{"compound": "WMoTe₄", "space_group": "No. 31", "method": "OFR2", "remark": "doubtful: it includes the strain energy of another functional's geometry", "ΔHf [eV per atom]": -0.2}
{"compound": "NiPS", "space_group": "P21/c", "system": "(110) surface, 7.7 Å film", "method": "r2SCAN", "electron work function [eV]": 5.2}
{"compound": "Pb₂Ru₂YLaSi₂", "space_group": "No. 2", "method": "vdW-DF-cx", "calculated band gap Eg [eV]": 0.0}
{"compound": "GaMnZr₂Hf₃Sb₂", "space_group": "No. 38", "method": "r2SCAN", "calculated band gap Eg [eV]": 0.0}
{"compound": "Ir₃Ru", "space_group": "No. 123", "system": "substitutional palladium impurity at the iridium site (PdIr) (next to 8 Ir and 4 Ru), 1 in 24", "method": "r2SCAN", "near-Fermi-level density of states (DOS, window half-width ≈ 0.4 eV) [states/eV per atom]": 0.899}
{"compound": "ScTl2SbTe4", "space_group": "P2/m", "method": "HSE06", "calculated width of the largest electronic gap close to EF [eV]": 0.522, "calculated occupied-unoccupied gap [eV]": 0.522}
{"compound": "PdZnIn4", "space_group": "P4/mmm", "system": "(101) surface, 7.4 Å film", "method": "HSE06", "near-Fermi-level density of states (DOS, window half-width ≈ 0.2 eV) [states/eV per atom]": 0.424}
{"compound": "Ru₆NbTa₅", "space_group": "No. 12", "method": "AM05", "near-Fermi-level density of states (DOS, window half-width ≈ 0.4 eV) [states/eV per atom]": 0.684}